chalcopyrite zinc silicon diarsenide by r²SCAN+rVV10 => maximum eigenvalue of the hole effective-mass tensor 0.39 m_e, VB1–VB2 splitting at the VBM 0.13 eV, minimum energy separation to the next conduction band for states near the CBM 0.16 eV, minimum splitting between the top two valence bands near the VBM 0.06 eV, Nv*K* (electrons) 2.1
NaCdSb in Pnma by r²SCAN+rVV10 => maximum eigenvalue of the hole effective-mass tensor 0.75 m_e, VB1–VB2 splitting at the VBM 0.04 eV, minimum energy separation to the next conduction band for states near the CBM 0.13 eV, minimum splitting between the top two valence bands near the VBM 0.00 eV, mean effective mass m* of the heavier charge carrier 0.49 m_e, electron–hole directional contrast 25.9
In₇Zr₂Se₆Cl₉ in P-6 by a calculation of effective masses (r²SCAN on HSE06+D3's structure, without spin-orbit coupling) (remark: or more) => maximum eigenvalue of the hole effective-mass tensor 50 m_e
K₂CuSb in Cmcm by r²SCAN+rVV10 => maximum eigenvalue of the hole effective-mass tensor 2.17 m_e, VB1–VB2 splitting at the VBM 0.61 eV, minimum energy separation to the next conduction band for states near the CBM 0.36 eV, minimum splitting between the top two valence bands near the VBM 0.38 eV, highest conduction- or valence-band effective mass m* in any direction 2.17 m_e
TlSr2SbO6 in R-3 by r²SCAN => maximum eigenvalue of the hole effective-mass tensor 2.44 m_e, VB1–VB2 splitting at the VBM 0.13 eV, minimum energy separation to the next conduction band for states near the CBM 4.27 eV, minimum splitting between the top two valence bands near the VBM 0.00 eV, absolute CBM offset between spin channels 0.00 eV, abs(Ev↑ − Ev↓) 0.00 eV
Zn5SeS4 in Imm2 by a calculation of effective masses (r²SCAN on HSE06's structure, without spin-orbit coupling) (remark: or more) => maximum eigenvalue of the hole effective-mass tensor 50 m_e
ordered Ba₀.₅Sr₀.₅S in R-3m by r²SCAN => maximum eigenvalue of the hole effective-mass tensor 1.05 m_e, VB1–VB2 splitting at the VBM 0.02 eV, minimum direct CB1–CB2 splitting near the CBM 2.82 eV, minimum splitting between the top two valence bands near the VBM 0.00 eV
Sr2Cd2As3 in C2/m by r²SCAN+rVV10 => maximum eigenvalue of the hole effective-mass tensor 3.51 m_e, VB1–VB2 splitting at the VBM 0.59 eV, minimum energy separation to the next conduction band for states near the CBM 0.49 eV, minimum splitting between the top two valence bands near the VBM 0.31 eV, mean effective mass m* of the heavier charge carrier 0.38 m_e, electron–hole directional contrast 3.8